First-principles data

r²SCAN gives cubic ZrCoPtZn (F4̄3m) a net magnetic moment of 0.3 μB/atom.
rev-vdW-DF2 predicts that trigonal Sc₂Cu₃Zn (P3̄m1) (remark: doubtful: it includes the strain energy of another functional's geometry) has a formation energy of -0.3 eV/atom.
r²SCAN predicts that orthorhombic ScMo₅ (Cmmm) has a phonon-limited resistivity at 300 K of 9 μΩ cm.
rev-vdW-DF2 predicts that orthorhombic Rb₂TlKH₄ (Cmmm) has a mean electron effective mass of 0.47 m_e.